Calculated properties

α-cristobalite SiO2(101) with a single-silanol density of 4.9 nm⁻², loss peak (mostly the O-H stretch of weakly hydrogen-bonded OH bonded to Si; the lower in wavenumber of 2 such) in the infrared difference spectrum (after less before, reacting groups only, field normal to the surface, 20 cm-1 line width) of the step O-H* + SiMe3(OEt) → O-SiMe2(OEt)* + CH4, cell covering 1.6 square nanometres by r2SCAN+rVV10 (remark: not checked against measurements; the product may have lower forms) => loss of infrared intensity per cell, expressed as that of a single line of equal height 36 km/mol